Simulation summary

ZrS₂ (P6₃mc), Cl on the S site (site 1 of 2), substituted fraction x = 1/16
functional: rVV10
remark: doubtful
M_tot per cell: 0.297 Bohr magnetons
maximum local spin moment: 0.044 Bohr magnetons

BeP₂ (C2/c), Mg on the P site (site 2 of 5), substituted fraction x = 1/32
functional: DFT-r2SCAN
M_tot per cell: 0.999 Bohr magnetons
maximum local spin moment: 0.082 Bohr magnetons

trirutile Ta₂VO₆, Te on the Ta site, Te doping level: 25%
functional: DFT (LDA)
remark: not the ground state
M_tot per cell: 5 Bohr magnetons
maximum local spin moment: 2.044 Bohr magnetons

Lu₂Si₂O₇ (P2₁/c), neutral Si vacancy, 44 atoms per supercell
functional: DFT-r2SCAN
M_tot per cell: 4 Bohr magnetons
maximum local spin moment: 0.953 Bohr magnetons